Computed values

Q: What does G0W0@ωB97X-D3(BJ)//ωB97X-D3(BJ) give for gaseous Hnacnac (name: N,N'-dimethyl-2,4-pentanediimine (enamine)) (remark: not checked against measurements)?
A: The binding energy of occupied level 24 counted down from the HOMO, degenerate levels counted once is 28.7 eV.